Within r²SCAN, monoclinic vanadium tetraphosphide (VP4) in C2/c is found to have a maximum magnetic moment on an individual atom of 1.64 Bohr magnetons, a μ_0M_s of 0.00 T and an E(lowest non-FM order) − E(FM) of -152 meV per magnetic atom.

Within r²SCAN, monoclinic PbSi23Se48 in C2 (gap: HSE06, wavelength: 589, thickness: 500) is found to have a theoretical Kane parameter E_p for the transition across the lowest direct bandgap of 0.00 eV.

Within r²SCAN, the (311) surface of Cr2Ir in Fd-3m (no spin) is found to have a surface energy per unit area of 3.24 J/m².

triclinic Bi8Al16PoSe31 in P1 was studied in HSEsol, where its total magnetic moment per atom equals 0.00 μ_B/atom.

Within r2SCAN+rVV10, orthorhombic Rb2Bi3 in Immm is found to have an atomic volume of 41.0 Å3/atom.

Within r2SCAN+rVV10, a rhombohedral TlDyS2(0001) slab in R-3m (remark: 4f levels left out) is found to have an ionization potential of 4.49 eV.

Within HSE06, monoclinic KLaSiS4 in P21 is found to have a theoretical electronic band gap of 3.74 eV.

Within r2SCAN+D4, tetragonal Nb5S4 in I4/m is found to have an incompressibility of 147 GPa.